Task: estimate the r²SCAN+rVV10 result for RbKPdS2 (space group Imm2).
Answer: ⟨V_Bader⟩(Rb) 25.3 Å3, ⟨V_Bader⟩(K) 21.1 Å3, ⟨V_Bader⟩(Pd) 21.1 Å3 and ⟨V_Bader⟩(S) 28.3 Å3

Task: estimate the DFT (r2SCAN) result for GeMn₂Pd₃ (space group C2/m, no. 12).
Answer: ⟨V_Bader⟩(Mn) 11.1 Å3, ⟨V_Bader⟩(Pd) 17.3 Å3 and ⟨V_Bader⟩(Ge) 14.9 Å3

Q: What does DFT (r2SCAN) give for Pt₂SrZn₂ (space group P4/nmm, no. 129)?
A: The ⟨V_Bader⟩(Sr) is 17.8 Å3, the ⟨V_Bader⟩(Pt) is 25.5 Å3 and the ⟨V_Bader⟩(Zn) is 14.0 Å3.

Task: estimate the DFT (r2SCAN) result for PuFe2Si2 (space group C2/m).
Answer: ⟨V_Bader⟩(Pu) 19.6 Å3, ⟨V_Bader⟩(Fe) 13.0 Å3 and ⟨V_Bader⟩(Si) 16.6 Å3

Task: estimate the DFT (r2SCAN) result for CuGePSe (space group R3m).
Answer: ⟨V_Bader⟩(Cu) 14.3 Å3, ⟨V_Bader⟩(Ge) 17.6 Å3, ⟨V_Bader⟩(P) 23.5 Å3 and ⟨V_Bader⟩(Se) 26.1 Å3

Q: What does DFT (r2SCAN) give for GaNb₁₄Ta (space group P4/mmm, no. 123)?
A: The ⟨V_Bader⟩(Ta) is 18.8 Å3, the ⟨V_Bader⟩(Nb) is 17.7 Å3 and the ⟨V_Bader⟩(Ga) is 19.0 Å3.

Q: What does DFT (r2SCAN) give for sodium hexafluoroarsenate (NaAsF₆) (space group Fm3̄m, no. 225)?
A: The ⟨V_Bader⟩(Na) is 8.3 Å3, the ⟨V_Bader⟩(As) is 5.0 Å3 and the ⟨V_Bader⟩(F) is 16.2 Å3.

Task: estimate the DFT (r2SCAN) result for Lu5Rh4Ge10 (space group P4/mbm).
Answer: ⟨V_Bader⟩(Lu) 15.0 Å3, ⟨V_Bader⟩(Rh) 19.8 Å3 and ⟨V_Bader⟩(Ge) 19.5 Å3

Q: What does DFT (r2SCAN) give for Ca2FeRhSn4 (space group Amm2)?
A: The ⟨V_Bader⟩(Ca) is 14.3 Å3, the ⟨V_Bader⟩(Fe) is 17.6 Å3, the ⟨V_Bader⟩(Rh) is 23.1 Å3 and the ⟨V_Bader⟩(Sn) is 27.6 Å3.

Task: estimate the r²SCAN+rVV10 result for C₁₁H₁₆N₂O₂SiW (space group P1̄, no. 2).
Answer: ⟨V_Bader⟩(N) 14.0 Å3, ⟨V_Bader⟩(H) 6.9 Å3, ⟨V_Bader⟩(W) 15.3 Å3, ⟨V_Bader⟩(Si) 4.6 Å3, ⟨V_Bader⟩(C) 12.4 Å3 and ⟨V_Bader⟩(O) 18.7 Å3

Task: estimate the DFT (r2SCAN) result for Ba₂Ge₄IrRh₃ (space group P4̄m2, no. 115).
Answer: ⟨V_Bader⟩(Ba) 26.1 Å3, ⟨V_Bader⟩(Rh) 19.7 Å3, ⟨V_Bader⟩(Ir) 22.4 Å3 and ⟨V_Bader⟩(Ge) 20.0 Å3

Task: estimate the r²SCAN+U result for C₂CsMnO₆ (space group P1̄, no. 2).
Answer: ⟨V_Bader⟩(Cs) 36.0 Å3, ⟨V_Bader⟩(Mn) 8.1 Å3, ⟨V_Bader⟩(C) 3.2 Å3 and ⟨V_Bader⟩(O) 14.6 Å3

Task: estimate the DFT (r2SCAN) result for MgNi4Zn8 (space group I4/mmm).
Answer: ⟨V_Bader⟩(Mg) 6.3 Å3, ⟨V_Bader⟩(Ni) 13.4 Å3 and ⟨V_Bader⟩(Zn) 14.3 Å3

Task: estimate the DFT (r2SCAN) result for AlCu₃La₃ (space group Cmcm, no. 63).
Answer: ⟨V_Bader⟩(La) 25.2 Å3, ⟨V_Bader⟩(Cu) 21.7 Å3 and ⟨V_Bader⟩(Al) 20.8 Å3

Task: estimate the r²SCAN+U result for Ba₂NiO₆Os (space group P3̄m1, no. 164).
Answer: ⟨V_Bader⟩(Ba) 21.5 Å3, ⟨V_Bader⟩(Ni) 8.5 Å3, ⟨V_Bader⟩(Os) 9.8 Å3 and ⟨V_Bader⟩(O) 12.1 Å3

Q: What does r²SCAN+rVV10 give for AsBiSr (space group Cmcm, no. 63)?
A: The ⟨V_Bader⟩(Sr) is 20.2 Å3, the ⟨V_Bader⟩(Bi) is 37.8 Å3 and the ⟨V_Bader⟩(As) is 32.1 Å3.

Task: estimate the DFT (r2SCAN) result for ORh₂Sc₆ (space group P2₁/c, no. 14).
Answer: ⟨V_Bader⟩(Sc) 13.2 Å3, ⟨V_Bader⟩(Rh) 36.6 Å3 and ⟨V_Bader⟩(O) 12.5 Å3

Q: What does r²SCAN+rVV10 give for FrAt2 (space group C2/m)?
A: The ⟨V_Bader⟩(Fr) is 46.0 Å3 and the ⟨V_Bader⟩(At) is 59.1 Å3.

Q: What does DFT (r2SCAN) give for CuMnTe3 (space group P-1)?
A: The ⟨V_Bader⟩(Cu) is 14.6 Å3, the ⟨V_Bader⟩(Mn) is 12.6 Å3 and the ⟨V_Bader⟩(Te) is 32.6 Å3.

Task: estimate the DFT (r2SCAN) result for CeAc4N5 (space group I4).
Answer: ⟨V_Bader⟩(Ce) 19.6 Å3, ⟨V_Bader⟩(Ac) 23.6 Å3 and ⟨V_Bader⟩(N) 18.0 Å3

Q: What does DFT (r2SCAN) give for Ba₄FPt (space group Cmcm, no. 63)?
A: The ⟨V_Bader⟩(Ba) is 51.7 Å3, the ⟨V_Bader⟩(Pt) is 46.5 Å3 and the ⟨V_Bader⟩(F) is 17.5 Å3.

Q: What does DFT (r2SCAN) give for AlHfPd (space group Pnma, no. 62)?
A: The ⟨V_Bader⟩(Hf) is 14.8 Å3, the ⟨V_Bader⟩(Pd) is 28.3 Å3 and the ⟨V_Bader⟩(Al) is 8.9 Å3.

Q: What does r²SCAN+rVV10 give for Bi₂La₄N (space group P2₁/m, no. 11)?
A: The ⟨V_Bader⟩(La) is 27.5 Å3, the ⟨V_Bader⟩(Bi) is 47.5 Å3 and the ⟨V_Bader⟩(N) is 15.8 Å3.

Task: estimate the DFT (r2SCAN) result for Ca₂Rh₂Zn₃ (space group C2/m, no. 12).
Answer: ⟨V_Bader⟩(Ca) 14.5 Å3, ⟨V_Bader⟩(Rh) 24.7 Å3 and ⟨V_Bader⟩(Zn) 18.5 Å3